crystal & system & method & remark & result \\
\hline
clean strained Si(001)-(2×1), ε$_{∥}$ = +1.5% & reaction SiH2Cl2(g) → SiHCl2* + H* (dissociative adsorption) at the two atoms of one dimer (bare Si and bare Si), A = 2.44 nm² per surface cell & r2SCAN+rVV10 & - & ZPE(TS) − ZPE(adsorbed state) -0.01 eV; ZPE contribution to the saddle-point energy relative to the separated reactants -0.01 eV; change in zero-point energy on adsorption, before reaction 0.00 eV; ΔZPE of reaction (separated reactants → product) 0.02 eV \\
amorphous SiO2 with 4.1 OH per nm² & etch step (*O)SiF3 + H2O(g) + H2O(g) → *OH + H2O(g) + SiF3(OH)(g) (H2O breaking the last Si-O back bond, with a second H2O as the proton's relay; once the site has reacted with 2 HF), at the Si that starts bonded to F at 1.56, F at 1.57, F at 1.57 and O at 1.60 Å, whose 1.60 Å bond breaks, 1.45 nm² cell & r2SCAN+rVV10 & one patch of a glass that a learned potential made; one site of one small amorphous model; the surface is metastable, as it has a lower form & zero-point vibrational energy (ZPVE) correction to the barrier height from the adsorbed state -0.09 eV; vibrational zero-point correction to the saddle-point energy relative to the infinitely separated reactants 0.18 eV; zero-point energy correction to the co-adsorption energy of the two reactant molecules 0.26 eV; zero-point contribution to ΔE$_{rxn}$ from separated reactants to separated products 0.05 eV \\
chlorine-terminated Si(001)-2×1 surface & reaction Si2H6(g) + Cl* → SiH3* + SiH3Cl(g) (exchange with a surface group; the two bonds swap partners) at a surface Ge atom next to Si, A = 2.36 nm² per surface cell & r2SCAN+rVV10 & - & ZPE(TS) − ZPE(adsorbed state) -0.01 eV; ZPE contribution to the saddle-point energy relative to the separated reactants 0.01 eV; change in zero-point energy on adsorption, before reaction 0.02 eV; zero-point vibrational energy (ZPVE) correction to the reaction energy between separated reactants and separated products 0.04 eV \\
otherwise clean Ge(001)-2×1, strained by −1.5% in its plane & reaction H* + H* → H2(g) (recombinative desorption) at neighbouring atoms of two dimers in one row (Ge-H and Ge-H), 2.48 nm² cell & r2SCAN+rVV10 & - & zero-point correction to the activation barrier -0.11 eV; zero-point vibrational contribution to the energy of reaction to the separated products -0.13 eV \\